Calculated properties

DFT-r2SCAN predicts that Cr5VTa2Ti [P-3m1] (along: 0 0 1) has an ideal tensile strength of 34.2 GPa and a tensile strain at the peak stress of 24 %.

DFT-PBEsol predicts that NdNiO2 [P4/mmm] (along: 0 0 1) has an ideal tensile strength of 38.8 GPa and a tensile strain at the peak stress of 44 %.